First-principles data

compound & symmetry & case & theory & remark & relative defect energy ΔE at a site with 4 silicon and 6 carbon neighbours, 4.7 Å from the fault mid-plane on the cation-face side [eV] & site energy E_site for a position adjacent to 4 C and offset 12.3 Å from the middle of the fault toward the anion-polar face [eV] & relative defect energy ΔE at a site with 4 silicon and 6 carbon neighbours, 12.3 Å from the fault mid-plane on the cation-face side [eV] & site energy E_site for a position adjacent to 4 Si and 6 C, offset 12.9 Å from the middle of the fault toward the anion-polar face [eV] & site energy E_site for a position adjacent to 3 C and offset 14.9 Å from the middle of the fault toward the anion-polar face [eV] \\
\hline
SiC & P63mc & interstitial Li at the triple Shockley stacking fault (5,3) on (0001), 4H polytype, Zhdanov numbers counted towards the Si face, charge +1, relative to its lowest site in the bulk on the polar fault's lower-energy side & r2SCAN (VASP) & not checked against measurements; uncertain by about 0.01 eV from the potential step across the fault & 1.590 & 0.000 & 1.637 & 1.386 & 0.184 \\